Calculated properties

| compound | space group | functional | result |
|---|---|---|---|
| Ba2InSn7 | P-4m2 | r²SCAN | states at the Fermi level per eV per atom of its element (Ba 5d) 0.34; states at the Fermi level per eV per atom of its element (In 5s) 0.093; states at the Fermi level per eV per atom of its element (In 5p) 0.36; states at the Fermi level per eV per atom of its element (Sn 5s) 0.10; states at the Fermi level per eV per atom of its element (Sn 5p) 0.29 |
| La8FePd2 | C2/m | r²SCAN | states at the Fermi level per eV per atom of its element (La 5d) 0.89; states at the Fermi level per eV per atom of its element (La 4f) 0.087; states at the Fermi level per eV per atom of its element (Fe 3d) 0.53; states at the Fermi level per eV per atom of its element (Pd 4d) 0.088 |
| Ca3Ru | Cmcm | r2SCAN+rVV10 | states at the Fermi level per eV per atom of its element (Ca 3d) 0.34; states at the Fermi level per eV per atom of its element (Ru 4d) 0.51 |
| Sr2ZnSbO6 | I4/m | r²SCAN | states at the Fermi level per eV per atom of its element (Sr 4d) 0.036; states at the Fermi level per eV per atom of its element (Zn 3d) 0.33; states at the Fermi level per eV per atom of its element (Sb 5s) 0.002; states at the Fermi level per eV per atom of its element (Sb 5p) 0.013; states at the Fermi level per eV per atom of its element (O 2p) 0.82 |
| Ta2AlB6 | P6/mmm | r²SCAN | states at the Fermi level per eV per atom of its element (Ta 5d) 0.56; states at the Fermi level per eV per atom of its element (Al 3p) 0.027; states at the Fermi level per eV per atom of its element (B 2p) 0.10 |
| Sc6Pt2Ga | Immm | r²SCAN | states at the Fermi level per eV per atom of its element (Sc 3d) 0.89; states at the Fermi level per eV per atom of its element (Pt 5d) 0.10; states at the Fermi level per eV per atom of its element (Ga 4s) 0.008; states at the Fermi level per eV per atom of its element (Ga 4p) 0.16 |
| ZrFe4Sb | F-43m | r²SCAN | states at the Fermi level per eV per atom of its element (Zr 4d) 0.13; states at the Fermi level per eV per atom of its element (Fe 3d) 0.25; states at the Fermi level per eV per atom of its element (Sb 5s) 0.001; states at the Fermi level per eV per atom of its element (Sb 5p) 0.013 |
| VMoFe2 | P4/mmm | r²SCAN | states at the Fermi level per eV per atom of its element (V 3d) 0.63; states at the Fermi level per eV per atom of its element (Mo 4d) 0.70; states at the Fermi level per eV per atom of its element (Fe 3d) 0.42 |
| Zr3Au5 | P4/mmm | r²SCAN | states at the Fermi level per eV per atom of its element (Zr 4d) 0.94; states at the Fermi level per eV per atom of its element (Au 5d) 0.083 |
| Sc5HfSb6 | C2/m | r2SCAN+rVV10 | states at the Fermi level per eV per atom of its element (Sc 3d) 0.34; states at the Fermi level per eV per atom of its element (Hf 5d) 0.51; states at the Fermi level per eV per atom of its element (Sb 5s) 0.002; states at the Fermi level per eV per atom of its element (Sb 5p) 0.080 |
| Fe3B4 | Immm | r²SCAN | states at the Fermi level per eV per atom of its element (Fe 3d) 0.46; states at the Fermi level per eV per atom of its element (B 2p) 0.088 |
| Ca5YTe6 | C2/m | r2SCAN+rVV10 | states at the Fermi level per eV per atom of its element (Ca 3d) 0.29; states at the Fermi level per eV per atom of its element (Y 4d) 1.00; states at the Fermi level per eV per atom of its element (Te 5s) 0.001; states at the Fermi level per eV per atom of its element (Te 5p) 0.027 |
| VMn4Co10Ga5 | R-3m | r²SCAN | states at the Fermi level per eV per atom of its element (V 3d) 0.59; states at the Fermi level per eV per atom of its element (Mn 3d) 0.46; states at the Fermi level per eV per atom of its element (Co 3d) 0.56; states at the Fermi level per eV per atom of its element (Ga 4s) 0.024; states at the Fermi level per eV per atom of its element (Ga 4p) 0.17 |
| ScCo5 | F-43m | r²SCAN | states at the Fermi level per eV per atom of its element (Sc 3d) 0.30; states at the Fermi level per eV per atom of its element (Co 3d) 0.88 |
| Hf4C2SeS | P-6m2 | r²SCAN | states at the Fermi level per eV per atom of its element (Hf 5d) 0.24; states at the Fermi level per eV per atom of its element (C 2p) 0.026; states at the Fermi level per eV per atom of its element (Se 4p) 0.023; states at the Fermi level per eV per atom of its element (S 3p) 0.020 |
| Nb2Co3Ir3 | Pmmm | r²SCAN | states at the Fermi level per eV per atom of its element (Nb 4d) 0.33; states at the Fermi level per eV per atom of its element (Co 3d) 0.70; states at the Fermi level per eV per atom of its element (Ir 5d) 0.45 |